Calculated properties

Q: What does r²SCAN give for Cu<sub>11</sub>Sb<sub>3</sub> (space group Amm2)?
A: The energy of the cheapest swap of two unlike atoms is 0.59 eV.